Simulation summary

N vacancy with added Cl near the interface of Si₃N₄ on the polar faces of Al₀.₂₅Ga₀.₇₅N, in the Al₀.₂₅Ga₀.₇₅N layer, 1.4 Å from its metal-polar (0001) boundary with Si₃N₄ (interface 1); hybrid DFT (HSE06) (remark: one site in one model; not checked against measurements); Cl binding energy at fixed charge state q = +2 (free-atom reference, positive = bound) 3.52 eV; binding energy with respect to free atomic chlorine (positive if favorable) for a Fermi level at the Al₀.₂₅Ga₀.₇₅N valence band edge 2.77 eV; binding energy relative to an isolated Cl atom with the Fermi level at midgap of Al₀.₂₅Ga₀.₇₅N (positive = bound) 2.21 eV; chlorine binding energy referenced to the isolated atom in the n-type limit (Fermi energy at the CBM of Al₀.₂₅Ga₀.₇₅N, positive if favorable) -0.35 eV